[r2SCAN] rhombohedral B7N5P2 in R3m, Te-for-P substitution (site 1 of 2), 25% Te-doped: N(E) within ~0.4 eV of E_F = 0.074 states/eV per atom
[LDA] hexagonal Sc4InBiN2 in P-6m2, neutral Sc vacancy defect (site 1 of 2), periodic cell with 32 atoms: N(E) within ~0.4 eV of E_F = 0.492 states/eV per atom